DFT results

MoAl2O6 [P42/mnm, #136], (001) facet, 4.3 Å film; DFT (PBEsol); electron affinity χ: 4.1 eV